{"compound": "TiS", "space_group": "P-6m2", "system": "(11-20) surface, 8.0 Å film", "method": "GGA-PBE", "remark": "doubtful: it includes the strain energy of another functional's geometry", "surface energy σ [J/m^2]": 1.72}
{"compound": "W3Mn", "space_group": "R-3m", "system": "(0001) surface, 5.3 Å film", "method": "DFT-LDA", "surface energy σ [J/m^2]": 3.55}
{"compound": "In2GaAs2Sb(010) surface", "space_group": "Imm2", "system": "film thickness 12.9 Å", "method": "PET-OMat-S+D3(BJ) (machine-learned potential)", "surface energy σ [J/m^2]": 0.68}
{"compound": "B3P2Sb(11-20) surface", "space_group": "P3m1", "system": "film thickness 5.1 Å", "method": "DFT-LDA", "remark": "doubtful: it includes the strain energy of another functional's geometry", "surface energy σ [J/m^2]": 1.68}
{"compound": "Ti3Nb2N5(001) surface", "space_group": "Immm", "system": "film thickness 15.2 Å", "method": "PET-OMat-S (machine-learned potential)", "surface energy σ [J/m^2]": 2.16}
{"compound": "PbZnO2(010) surface", "space_group": "P21/m", "system": "film thickness 16.5 Å", "method": "SCAN", "remark": "doubtful: it includes the strain energy of another functional's geometry", "surface energy σ [J/m^2]": 0.37}
{"compound": "LaYO3(11-20) surface", "space_group": "P3m1", "system": "film thickness 9.5 Å", "method": "MACE-MPA-0 (machine-learned potential)", "surface energy σ [J/m^2]": 1.06}
{"compound": "ordered AlP0.5As0.5(11-20) surface", "space_group": "R3m", "system": "film thickness 9.9 Å", "method": "PW91", "remark": "doubtful: it includes the strain energy of another functional's geometry", "surface energy σ [J/m^2]": 0.84}
{"compound": "AlBN2(11-20) surface", "space_group": "P3m1", "system": "film thickness 4.3 Å", "method": "GGA-PBE", "surface energy σ [J/m^2]": 1.35}
{"compound": "TiAlO3(11-20) surface", "space_group": "R-3", "system": "film thickness 9.9 Å", "method": "SevenNet-0 (machine-learned potential)", "surface energy σ [J/m^2]": 1.23}
{"compound": "ε-HfH2(100) surface", "space_group": "I4/mmm", "system": "film thickness 3.5 Å", "method": "LDA (VWN)", "remark": "doubtful: it includes the strain energy of another functional's geometry", "surface energy σ [J/m^2]": 1.98}
{"compound": "Ga2Al2P3Cl3(100) surface", "space_group": "C2", "system": "film thickness 5.1 Å", "method": "PET-OMat-S (machine-learned potential)", "surface energy σ [J/m^2]": 0.46}
{"compound": "CaMn2Pb2", "space_group": "I4/mmm", "system": "(100) surface, 6.8 Å film", "method": "GGA-PBE", "remark": "not the ground state", "surface energy σ [J/m^2]": 0.76}
{"compound": "Cu3In2AlO6(100) surface", "space_group": "C2/m", "system": "film thickness 10.1 Å", "method": "GGA-PBEsol", "surface energy σ [J/m^2]": 1.24}
{"compound": "sinoite (Si2N2O)", "system": "(110) surface plane, film thickness 14.2 Å", "method": "PBE+D3(BJ)", "remark": "doubtful: it includes the strain energy of another functional's geometry", "surface energy σ [J/m^2]": 2.04}
{"compound": "HfFe6Ge6(10-11) surface", "space_group": "P6/mmm", "system": "film thickness 11.3 Å", "method": "SevenNet-0 (machine-learned potential)", "remark": "not the ground state", "surface energy σ [J/m^2]": 1.08}